DFT-r2SCAN gives Cu$_{6}$ScSi$_{2}$ (P4/mmm) a bulk modulus of 140 GPa. r²SCAN+U gives CaFe$_{2}$O$_{8}$P$_{2}$ (P2$_{1}$/c) a volume of 12 Å³/atom. DFT-r2SCAN predicts that Fe$_{3}$RuSc$_{2}$ (P6$_{3}$/mmc) has a mean energy of a set of vacancies of 2.77 eV. DFT-r2SCAN gives a neutral aluminum vacancy in Al$_{2}$O$_{4}$Zn spinel (aluminum chemical potential at its upper limit) a formation energy of 12.8 eV. DFT-r2SCAN predicts that the (11-2) surface of Pd13Si2 (P-1) has a work function of 5.0 eV. DFT-r2SCAN predicts that Mn$_{4}$O$_{8}$Sr (P2$_{1}$/c) has a density of 4.80 g/cm³, an energy above competing phases of 4 meV/atom and a cohesive energy of 5.17 eV/atom. the study of a defect (r²SCAN+rVV10, against HSE06's band edges) predicts that sodium in an interstitial position in As$_{3}$SbTe$_{6}$ (P2$_{1}$/m) has a defect's formation energy in mid-gap, under the growth that favours it of 0.52 eV and an interstitial's formation energy in mid-gap, from its element of -1.33 eV. DFT-r2SCAN predicts that Mg2GeO4 (Pnma) has an electronic permittivity by r2SCAN of 3.00.